Computed values

## Pnma Co$_2$Si (001)/Fm$\bar{3}$m HfO$_2$ (111) stack
r²SCAN+rVV10 results
shortest nearest-neighbor distance across the interface: 1.79 Å
dipole-induced potential shift at the interface: 0.312 eV

## Cmcm ScGe(001) on P21 AsS2(100)
r²SCAN+rVV10 results
remark: this method failed a lab check: work of separation
work of separation per unit area: 1.78 J/m^2

## vertical InOCl/PdSe$_2$ heterostructure of monolayers
r²SCAN+rVV10 with HSE06 band edges results
CBO (top layer − the bottom layer): -0.745 eV

## NbNiTe$_5$ (2L)
r²SCAN+rVV10 results
normal stiffness: 59.3 GPa/nm
shear-mode force constant per unit area: 11.1 GPa/nm
vertical separation Δz from the lower layer's top atom to the upper layer's bottom atom: 2.25 Å